DFT results

| formula | space group | system | method | result | lab value |
|---|---|---|---|---|---|
| Sc2Fe3Ga4 | Cmc21 | - | r2SCAN meta-GGA | formation energy -0.3 eV atom⁻¹ | - |
| HfTi2Ge(111) surface | Cmcm | - | r2SCAN meta-GGA | surface energy σ 2.0 J/m² | - |
| Cs2CaF4 | I4/mmm | - | r2SCAN meta-GGA | incompressibility 38 GPa | - |
| In3AlN4 | Cm | interstitial Be | r2SCAN meta-GGA | volume change on inserting one Be atom 12.7 Å3; net cell magnetic moment change ΔM for one added Be atom 0.00 Bohr magnetons | - |
| α-bismuth trioxide | - | - | r²SCAN+rVV10 | modulus of rigidity 33 GPa; elastic modulus 86 GPa | Bi2O3 (β (tetragonal)): Young's modulus 90 GPa (490 nm film on fused quartz, (021) oriented, nanoindentation) |
| Ti3Co2Ga3 | P-62m | (10-10) surface | RPBE | H adsorption energy (RPBE) -0.75 eV; OH adsorption energy (RPBE) -1.549 eV; energy of adsorption of H minus that of OH using the Hammer–Hansen–Nørskov revised PBE (RPBE) functional 0.80 eV | - |
| Tl2HfSe3 | P21/m | - | G0W0@r²SCAN (with r²SCAN's spin-orbit coupling added) | calculated minimum direct band gap (G0W0+SOC) 1.42 eV; calculated ΔEg (direct minus fundamental, SOC-corrected G0W0) 0.18 eV | - |
| Cd4ZnS5 | R3m | K on Cd's site | the study of a defect (r²SCAN, against HSE06's band edges, with one trapped carrier's self-interaction removed) | defect formation energy E_f (EF at midgap, most favorable chemical potentials) 1.71 eV | - |
| MgIr3 | Imm2 | - | r2SCAN meta-GGA | formation energy -0.3 eV atom⁻¹ | - |
| SrAg9Ga2 | I41/amd | interstitial B | r2SCAN meta-GGA | B–host binding energy for a single guest atom -2.02 eV; volume change on inserting one B atom 9.9 Å3; net cell magnetic moment change ΔM for one added B atom 0.00 Bohr magnetons | - |
| Y5Ni2Bi | I4/mcm | - | r2SCAN meta-GGA | incompressibility 63 GPa | - |
| Li3Ni5O10 | P1 | - | r²SCAN+U | V/N 9 A^3/atom | - |